Calculated properties

compound	space group	case	method	remark	result
SrCaFeN2	C2/m	-0.75% uniaxial strain along [100]	AK13	-	largest spin moment on one atom 3.047 μB
rhombohedral LaInS2	R-3m	ε_biax = -1.5% in the (0001) plane	GW (G0W0 from PBEsol)	-	calculated band gap 2.11 eV
monoclinic V10Ru	C2/m	-	DFT (PBEsol)	-	density of states within about 0.4 eV of the Fermi level 1.273 states/eV per atom; shear modulus (Hill average) 50.90 GPa; Young's modulus (Hill average) 141.4 GPa; Poisson's ratio (Hill average) 0.390; longitudinal speed of sound in a polycrystal 6.277 km/s; transverse speed of sound in a polycrystal 2.670 km/s
tetragonal Mo4CrSi3	I4/mcm	-	GAM	doubtful: it includes the strain energy of another functional's geometry	formation energy -0.83 eV per atom